Computed values

[PBEsol] Au3Mn (P63/mmc, #194), (0001)-oriented surface, 7.0 Å slab (remark: not the ground state): ⟨dNN⟩ = 2.796 angstrom, slab thickness d between the centres of the outermost atoms = 4.760 angstrom, minimum interatomic distance = 2.770 angstrom
[HSE06] Ti3Pb2O8 (C2/m, #12), (110)-oriented surface, 5.3 Å slab: ⟨dNN⟩ = 1.907 angstrom, slab thickness d between the centres of the outermost atoms = 3.283 angstrom, minimum interatomic distance = 1.763 angstrom
[r²SCAN] Bi4Sc5Se (I4/mmm, #139), (110)-oriented surface, 11.7 Å slab: ⟨dNN⟩ = 2.854 angstrom, slab thickness d between the centres of the outermost atoms = 9.416 angstrom, minimum interatomic distance = 2.640 angstrom
[PBEsol] Ir2Sc3Mg, (110) film, approximately 9 Å thick, indexed in the ordered unit cell, with Pt on the outermost Ir sites: ⟨dNN⟩ = 2.740 angstrom, separation of the outermost nuclei along the surface normal = 7.033 angstrom, nearest-neighbor distance between a substituted site and the rest of the film = 2.644 angstrom